## Mg_2 on low-temperature (α) cristobalite SiO2(101), 4.9 F·nm⁻², lowest flat-lying form
r²SCAN+rVV10 results
minimum Mg–Mg distance within the cluster: 3.47 Å
minimum distance to surface F atoms: 3.74 Å
net Bader charge of the cluster: 0.13 e
net Hirshfeld spin moment of the cluster: 0.0 μB
E_adh (vs. isolated cluster at its as-adsorbed geometry, positive if bound): 0.24 eV